α-BiNbO4
functional: Meep, on r2SCAN with the gap of HSE06
metalens zone efficiency at 365 nm: 86 %

BiTaO4 [Pnna]
functional: Meep, on r2SCAN with the gap of HSE06
metalens zone efficiency at 365 nm: 82 %

Hf2ON2 [P-3c1]
functional: Meep, on r2SCAN with the gap of HSE06
metalens zone efficiency at 365 nm: 90 %

LiCaTiTaO6 [P21]
functional: Meep, on r2SCAN with the gap of HSE06
metalens zone efficiency at 365 nm: 75 %